DFT results

AlTi₂N (space group P6₃/mmc, #194), MAX phase, [0001] uniaxial tension, transverse stresses relaxed / DFT (r2SCAN) / transverse strain ε_[21̄1̄0] under an applied tensile strain of 1%: -0.2 % / transverse strain ε_[21̄1̄0] under an applied tensile strain of 2.5%: -0.5 % / transverse strain ε_[21̄1̄0] under an applied tensile strain of 5%: -0.9 % / transverse strain ε_[21̄1̄0] under an applied tensile strain of 7.5%: -1.2 % / transverse strain ε_[21̄1̄0] under an applied tensile strain of 10%: -1.5 % / transverse strain ε_[21̄1̄0] under an applied tensile strain of 12.5%: -1.7 %
gallium antimonide (GaSb) (space group F4̄3m, #216), under uniaxial tension along [111], all other stress components relaxed / DFT (r2SCAN) (remark: past the first instability in r2SCAN) / transverse strain ε_[11̄0] under an applied tensile strain of 15%: -1.4 % / transverse strain ε_[11̄0] under an applied tensile strain of 16%: -1.4 % / transverse strain ε_[11̄0] under an applied tensile strain of 17.5%: -1.4 % / transverse strain ε_[11̄0] under an applied tensile strain of 20%: -1.3 %
W (space group Im-3m), ordered alloy with Pd on 1 of 16 W sites, neutral W15Pd cell of symmetry Pm-3m, in tension along [100], other stresses relaxed / DFT (r2SCAN) / transverse strain ε_[010] under an applied tensile strain of 1%: -0.3 % / transverse strain ε_[010] under an applied tensile strain of 2.5%: -0.8 % / transverse strain ε_[010] under an applied tensile strain of 5%: -1.5 % / transverse strain ε_[010] under an applied tensile strain of 7.5%: -2.3 % / transverse strain ε_[010] under an applied tensile strain of 10%: -3.1 % / transverse strain ε_[010] under an applied tensile strain of 12.5%: -4.0 %
platinum dialuminide (PtAl₂) (space group Fm3̄m, #225), fluorite phase, constant 2 GPa hydrostatic tensile prestress, uniaxial tension along [100] with all other stresses relaxed, stress and strain measured from the prestressed state / DFT (r2SCAN) (remark: past the first instability in r2SCAN) / transverse strain ε_[010] under an applied tensile strain of 10%: -3.6 % / transverse strain ε_[010] under an applied tensile strain of 12.5%: -4.5 % / transverse strain ε_[010] under an applied tensile strain of 15%: -5.4 % / transverse strain ε_[010] under an applied tensile strain of 17.5%: -6.2 % / transverse strain ε_[010] under an applied tensile strain of 20%: -6.9 % / transverse strain ε_[010] under an applied tensile strain of 22.5%: -7.5 %
SiC (space group F-43m), in tension along [211], other stresses relaxed / DFT (r2SCAN) / transverse strain perpendicular to the loading direction and to [011̄] at 1% tensile strain: -0.1 % / transverse strain perpendicular to the loading direction and to [011̄] at 2.5% tensile strain: -0.2 % / transverse strain perpendicular to the loading direction and to [011̄] at 5% tensile strain: -0.4 % / transverse strain perpendicular to the loading direction and to [011̄] at 7.5% tensile strain: -0.6 % / transverse strain perpendicular to the loading direction and to [011̄] at 10% tensile strain: -0.9 % / transverse strain perpendicular to the loading direction and to [011̄] at 12.5% tensile strain: -1.0 %
Co (space group Fm-3m), in tension along [100], other stresses relaxed / DFT-PBEsol (remark: past the first instability in PBEsol) / transverse strain ε_[010] under an applied tensile strain of 30%: -5.8 % / transverse strain ε_[010] under an applied tensile strain of 32.5%: -6.1 % / transverse strain ε_[010] under an applied tensile strain of 35%: -6.4 % / transverse strain ε_[010] under an applied tensile strain of 37.5%: -6.6 % / transverse strain ε_[010] under an applied tensile strain of 40%: -6.7 % / transverse strain ε_[010] under an applied tensile strain of 42.5%: -6.9 %
trimolybdenum silicide (Mo₃Si) (space group Pm3̄n, #223), Cr₃Si structure, under uniaxial tensile stress along [100] / DFT (r2SCAN) (remark: past the first instability in r2SCAN) / transverse strain ε_[010] under an applied tensile strain of 35%: -5.5 % / transverse strain ε_[010] under an applied tensile strain of 37.5%: -5.7 %
phosphorus (P) (space group Cmce, #64), black-P-type (axes a < c < b), uniaxial tensile stress along [100] / r2SCAN+rVV10 / transverse strain ε_[010] under an applied tensile strain of 15%: -4.3 % / transverse strain ε_[010] under an applied tensile strain of 17.5%: -4.6 % / transverse strain ε_[010] under an applied tensile strain of 20%: -5.0 %
barium fluoride (BaF₂) (space group Fm3̄m, #225), cubic fluorite phase, [100] tensile loading, zero lateral and shear stresses / DFT (r2SCAN) / transverse strain perpendicular to the loading direction and to [010] at 1% tensile strain: -0.3 % / transverse strain perpendicular to the loading direction and to [010] at 2.5% tensile strain: -0.8 % / transverse strain perpendicular to the loading direction and to [010] at 5% tensile strain: -1.6 % / transverse strain perpendicular to the loading direction and to [010] at 7.5% tensile strain: -2.3 % / transverse strain perpendicular to the loading direction and to [010] at 10% tensile strain: -3.0 % / transverse strain perpendicular to the loading direction and to [010] at 12.5% tensile strain: -3.6 %